Calculated properties

monoclinic CsUO3Cl [P21/m]; r2SCAN; shear modulus of elasticity: 14.5 GPa; Young's modulus E: 36.6 GPa; Poisson ratio (ν): 0.26; calculated density: 5.43 g/cc; bulk modulus −V(∂P/∂V): 21.9 GPa; universal anisotropy index (5G_V/GR + KV/KR − 6): 2.0
rhombohedral ScMg2Au4Al [R-3m]; r2SCAN; average Bader charge of Sc: 1.66 e; average Bader charge of Mg: 1.62 e; average Bader charge of Au: -1.63 e; average Bader charge of Al: 1.60 e
monoclinic NaMnTiS4 [P2/m]; r2SCAN; net magnetization: 0.57 Bohr magnetons per atom
rhombohedral Y8P3SeS4 [R-3m]; r2SCAN; phosphorus electric field gradient (Vzz): -0.44 ×10²¹ V/m²; P quadrupolar asymmetry parameter ηQ: 0.94; selenium electric field gradient (Vzz): 1.73 ×10²¹ V/m²; Se quadrupolar asymmetry parameter ηQ: 0.00
C6H5IN2O2 [P-1]; r²SCAN + spin-orbit coupling; r2SCAN gap with SOC: 1.55 eV
monoclinic C8H7N3O [P21/c]; r²SCAN+rVV10; me* along b: 6.0 m_0; electron effective mass me* along the a direction: 7.1 m_0
La2Ni2In3 [C2/m]; r2SCAN; small-sphere absorption in water over the 400–700 nm range: 17 μm²/μm³; small-sphere absorption in water over the 700–1350 nm range: 5.4 μm²/μm³
rhombohedral Sr3La3ScTe8 [R-3m]; r²SCAN+rVV10; g(EF): 0.38 per eV per atom